Simulation summary

Compound & Space group & Functional & Remark & top zone-centre optical mode [cm-1] \\
\hline
B2 TiNi & Pm-3m & PET-OMat-S (machine-learned potential) & without LO-TO splitting & 203 \\
LaCoSb3 & C2/m & MACE-MPA-0 (machine-learned potential) & without LO-TO splitting & 224 \\
PtCoB2 & Pmn21 & SevenNet-l3i5 (machine-learned potential) & without LO-TO splitting & 711 \\
NaCeO2 & I41/amd & MACE-MPA-0 (machine-learned potential) & without LO-TO splitting & 296 \\